Computed values

Q: What does HSE06 ΔSCF on r2SCAN+rVV10 geometries give for a C atom (in C6H15HfO3; bonded to 2 H, O and C; one of 3 alike) of the adsorbed product of the step O-H* + Hf(OEt)4 → O-Hf(OEt)3* + EtOH on α-cristobalite SiO2(101) with 4.9 single silanols per nm² (coverage 0.61 per nm²) (remark: not checked against measurements; the product may have lower forms)?
A: The core-level C 1s binding-energy shift (relative to C bonded to 2 H, O and C in gaseous Hf(OEt)4) is -0.13 eV.